Computed values

## SrY4In5 [P4/mmm]
r²SCAN results
a: 3.821 Å
c: 19.00 Å
density: 6.088 g/cm³
average nearest-neighbor distance: 3.273 Å
shortest interatomic contact: 3.235 Å

## Fe2Ru3Co4Ni [Pm]
MACE-MPA-0 (machine-learned potential) results
E$_f$: 0.16 eV atom⁻¹

## NiBiSe(001) surface [P2$_1$3], 12.3 Å thick film
HSE06 results
remark: doubtful: it includes the strain energy of another functional's geometry
γ$_{surf}$: 0.45 J/m^2

## In$_5$Al$_2$N$_3$As$_4$ [R3m], phosphorus dopant on an arsenic site (P$_{\mathrm{As}}$) (site 4 of 4), 8.33% P substitution
r²SCAN+D4 results
DOS near E$_F$ (about ±0.4 eV): 0.069 states/eV per atom

## Sn$_6$Te$_4$Se [C2]
MS0 results
DOS near E$_F$ (about ±0.4 eV): 0.384 states/eV per atom

## Cd$_2$HgS$_2$Te(100) surface [I-4m2], 10.8 Å thick film
r²SCAN+D4 results
γ$_{surf}$: 0.38 J/m^2

## LiUN$_2$ [I4$_1$/amd], oxygen dopant on a nitrogen site (O$_{\mathrm{N}}$), on 1 of 16 sublattice sites
HSE06 results
net spin magnetisation per cell: 9 μB
highest spin moment of any atom: 1.025 μB

## TaWSe3Te [P3m1], neutral Te-on-W antisite (next to 6 Se), 36-atom cell, from the pure elements
OFR2 results
remark: doubtful: it includes the strain energy of another functional's geometry
formation energy: 3.60 eV

## Ta$_2$AgPd$_3$Cu$_2$ [I4/mmm]
MACE-MPA-0 (machine-learned potential) results
E$_f$: -0.14 eV atom⁻¹

## MgZrGa2 [P4/mmm], Zn substituting for Ga, 1 in 16
r²SCAN+SOC results
ΔE$_{sub}$: 0.17 eV

## NiSe2O5 [C2/c], Ga substituting for Ni, 1 in 4
BEEF-vdW results
remark: doubtful: the moment doesn't fit the electron count, so bands are partly filled on this k-mesh
net spin magnetisation per cell: 1.353 μB
highest spin moment of any atom: 1.501 μB

## Sc$_2$Te [I4/mmm], indium dopant on a scandium site (In$_{\mathrm{Sc}}$) (5-fold site), on 1 of 20 sublattice sites
PBEsol results
DOS near E$_F$ (about ±0.4 eV): 0.966 states/eV per atom

## Rb$_2$PdF$_2$Cl$_2$ [Pmm2]
DD-r²SCANH results
calculated energy gap between occupied and unoccupied states: 6.009 eV

## ordered HgSn$_{0.5}$Ge$_{0.5}$AsP [C2]
MACE-MPA-0+D3(BJ) (machine-learned potential) results
mean atomic volume: 25.1 Å^3/atom

## Ag2CuAl2 [R-3m]
PET-OMat-S (machine-learned potential) results
bulk modulus B: 95 GPa

## Ti$_2$NbB$_4$(100) surface [Immm], 7.6 Å thick film
HSE06 results
WF: 3.96 eV